First-principles data

Within DFT-LDA, Au1 Bi1 K2 in Cmcm is found to have an E<sub>f</sub> of -0.4 eV/atom.